crystal	space group	case	theory	remark	result
MoIr8	-	(100) film, about 8 Å thick ({110} on the underlying cubic axes), with Co for the outermost Ir	DFT (PBEsol)	-	DOS near E$_F$ (about ±0.2 eV) 1.331 states/eV per atom; spin polarization near E$_F$ -20.31 %; largest on-site spin moment 1.775 μB
Ti$_2$Ga$_3$	P4/m	-	DFT-LDA	-	DOS near E$_F$ (about ±0.2 eV) 0.548 states/eV per atom
1T-niobium ditelluride	P-3m1	two-dimensional crystal, N = 4 layers	DFT (r2SCAN)	-	DOS near E$_F$ (about ±0.2 eV) 0.624 states/eV per atom
CoNi$_5$	P-6m2	-	hybrid DFT (HSE06)	-	DOS near E$_F$ (about ±0.2 eV) 0.453 states/eV per atom; spin polarization near E$_F$ -55.02 %; largest on-site spin moment 2.131 μB
CsBiN	C2/m	-	DFT-LDA	-	DOS near E$_F$ (about ±0.2 eV) 0.559 states/eV per atom
MgLa$_2$P$_2$	P4/mbm	-	r²SCAN+SOC	-	DOS near E$_F$ (about ±0.2 eV) 0.167 states/eV per atom
SrIrSi (001) surface	P2$_1$3	d$_{slab}$ = 6.4 Å	DFT (PBEsol)	-	DOS near E$_F$ (about ±0.2 eV) 0.474 states/eV per atom
Mo$_6$Ag (010) surface	Fmmm	d$_{slab}$ = 8.8 Å	BEEF-vdW	-	DOS near E$_F$ (about ±0.2 eV) 0.933 states/eV per atom
Ba2CuZn	R3m	(11-20) surface, 6.7 Å film	DFT (PBEsol)	doubtful	DOS near E$_F$ (about ±0.2 eV) 1.098 states/eV per atom
TiBi$_2$ (101) surface	I4/mcm	d$_{slab}$ = 4.5 Å	DFT (PBEsol)	-	DOS near E$_F$ (about ±0.2 eV) 0.896 states/eV per atom
Sr2AuCu	P21/m	-	OFR2	-	DOS near E$_F$ (about ±0.2 eV) 0.560 states/eV per atom
ZrRhAu	I4mm	-	MGGAC	-	DOS near E$_F$ (about ±0.2 eV) 0.596 states/eV per atom; average electron speed at the Fermi level 3.007 10⁵ m/s
Cu$_2$FeAlO$_4$ (10-10) surface	P-3m1	d$_{slab}$ = 12.2 Å	DFT (PBEsol)	doubtful: the run may have ended in a false, metastable or unconverged electronic or spin state	DOS near E$_F$ (about ±0.2 eV) 0.281 states/eV per atom; spin polarization near E$_F$ -90.21 %; largest on-site spin moment 2.457 μB
MgYPdAg	F-43m	(110) surface, 21.6 Å film	DFT (PBEsol)	-	DOS near E$_F$ (about ±0.2 eV) 0.650 states/eV per atom
Co$_2$Pt$_2$Ni$_3$ (11-20) surface	R3m	d$_{slab}$ = 5.2 Å	DFT (r2SCAN)	-	DOS near E$_F$ (about ±0.2 eV) 0.822 states/eV per atom; spin polarization near E$_F$ -54.35 %; largest on-site spin moment 2.193 μB
Ti$_3$Te	-	(111)-cut slab, around 7 Å in thickness	WC	-	DOS near E$_F$ (about ±0.2 eV) 1.435 states/eV per atom